Compound & Method & Remark & Result \\
\hline
Al (110) on rhombohedral LaAlO$_3$ (10$\bar{1}$4) & r2SCAN+rVV10 with HSE06 band edges & this method failed a lab check: a barrier's change between two metals on one substrate & Schottky barrier to the conduction band 1.37 eV; Schottky barrier to the valence band 3.87 eV \\
Ag (111) on a CaWO$_4$ (112) substrate & r2SCAN+rVV10 with HSE06 band edges & - & Schottky barrier to the conduction band 1.37 eV \\
ThOTe (001) grown on AgCoO$_2$ (10$\bar{1}$0) & r2SCAN+rVV10 & - & work of separation W$_{sep}$ 0.39 J m-2; closest atomic contact across the interface 3.13 Å; interface dipole -0.20 eV \\
TbAs (100) grown on Cu$_3$NbSe$_4$ (100) & r2SCAN+rVV10 & - & closest atomic contact across the interface 2.54 Å \\